First-principles data

a-Zr64Ti17Al12W7 was studied in DFT (r2SCAN) (remark: a learned potential made the glass), where its gravimetric density equals 6.580 g/cm^3, its mean coordination number (MCN) equals 12.283, its mean bond length equals 3.097 Å and its formation energy per atom equals 0.024 eV per atom.

non-crystalline Nb2O5-La2O3-Bi2O3-SiO2 (molar ratio 61.9:17.1:11.4:9.5) was studied in r2SCAN+rVV10 (remark: a learned potential made the glass), where its specific mass equals 5.30 g/cm^3.

Within hybrid DFT (HSE06), Ce at the Al position in non-crystalline Al40O60 (site-averaged) (remark: this method missed its lab check; a learned potential made the glass; only 2 of 6 sites gave a value) is found to have an ε_vert(-1→0) − E_VBM of 3.95 eV and a vertical charge transition level below the CBM, charge -1 to 0 of 1.48 eV.

Within r2SCAN+rVV10, non-crystalline Hf0.77Al0.15Zr0.08O0.92N0.67 (remark: a learned potential made the glass) is found to have a harmonic heat capacity at 100 K of 0.116 J/(g K), a harmonic heat capacity at 150 K of 0.171 J/(g K), a harmonic heat capacity at 200 K of 0.216 J/(g K), a harmonic heat capacity at 250 K of 0.251 J/(g K), a harmonic heat capacity at 300 K of 0.277 J/(g K) and a harmonic heat capacity at 400 K of 0.311 J/(g K).

Mg on Zr's site in amorphous ZrO2 (mean over sites) was studied in hybrid DFT (HSE06) (remark: this method missed its lab check; a learned potential made the glass), where its ε_vert(-1→-2) − E_VBM equals 2.76 eV and its vertical charge transition level below the CBM, charge -1 to -2 equals 2.45 eV.

amorphous Al61Ta30Zr9 oxide was studied in r2SCAN with HSE06's shift (remark: a learned potential made the glass), where its computed optical band gap E_g from the Tauc plot equals 4.959 eV and its n at 633 nm equals 1.908.

Within a learned potential, non-crystalline SiO2-Ta2O5 (molar ratio 72.6:27.4) is found to have a specific mass of 4.187 g/cm^3, an atom density of 62.692 atoms/nm³ and an average cation coordination number of 4.534.

Within r2SCAN+rVV10, non-crystalline Si0.69N0.24H0.07 (2.191 g/cc) (remark: a learned potential made the glass) is found to have a Young's modulus of 111.458 GPa, a mean coordination number (MCN) of 3.675, a mean bond length of 2.130 Å, a formation energy per atom of -0.221 eV per atom and a hydrostatic pressure of -4.003 GPa.

non-crystalline SiO2-Al2O3-SrO (molar ratio 75.7:8.1:16.2) was studied in r2SCAN+rVV10 (remark: a learned potential made the glass; this method failed its lab check; its conductivities tend to be low), where its k_AF (T = 100 K) equals 0.413 W/(m K), its k_AF (T = 150 K) equals 0.572 W/(m K), its k_AF (T = 200 K) equals 0.683 W/(m K), its k_AF (T = 250 K) equals 0.763 W/(m K), its k_AF (T = 400 K) equals 0.907 W/(m K) and its k_AF (T = 500 K) equals 0.960 W/(m K).

non-crystalline Ga2O3-SnO2 (molar ratio 42.9:57.1) was studied in r2SCAN+rVV10 (remark: a learned potential made the glass), where its specific mass equals 5.92 g/cm^3.

Within r2SCAN+rVV10, non-crystalline C16Si84 (2.512 g/cc) (remark: a learned potential made the glass; this method failed its lab check; its conductivities tend to be low) is found to have a k_AF (T = 100 K) of 0.414 W/(m K), a k_AF (T = 150 K) of 0.574 W/(m K), a k_AF (T = 200 K) of 0.670 W/(m K), a k_AF (T = 250 K) of 0.729 W/(m K), a k_AF (T = 400 K) of 0.808 W/(m K) and a k_AF (T = 500 K) of 0.830 W/(m K).

Within DFT (r2SCAN), amorphous Si71Ta29 oxynitride with 23% N (remark: a learned potential made the glass) is found to have a formation energy per atom of -2.406 eV per atom.

Within DFT (r2SCAN), amorphous Co65Fe15B13Ta7 (remark: a learned potential made the glass; this method failed its lab check) is found to have a κ_ph at 300 K of 0.79 W/(m K).

non-crystalline ZrO2-Ta2O5-HfO2 (molar ratio 51.8:20.5:27.7) was studied in r2SCAN+rVV10 (remark: a learned potential made the glass), where its k_min(300 K) in the Cahill-Pohl model equals 0.91 W/(m K), its high-temperature minimum thermal conductivity (Cahill model) equals 1.0 W/(m K), its longitudinal wave velocity equals 4.86 km/s and its shear wave velocity equals 2.54 km/s.

Within r2SCAN+rVV10, non-crystalline ZnO-Ga2O3 (molar ratio 78:22) (remark: a learned potential made the glass) is found to have a harmonic heat capacity at 500 K of 0.573 J/(g K) and a harmonic heat capacity at 600 K of 0.590 J/(g K).

Within r2SCAN+rVV10, non-crystalline Ge48Se27Te25 (remark: a learned potential made the glass) is found to have a harmonic heat capacity at 100 K of 0.212 J/(g K), a harmonic heat capacity at 150 K of 0.245 J/(g K), a harmonic heat capacity at 200 K of 0.260 J/(g K), a harmonic heat capacity at 250 K of 0.268 J/(g K), a harmonic heat capacity at 300 K of 0.272 J/(g K) and a harmonic heat capacity at 400 K of 0.277 J/(g K).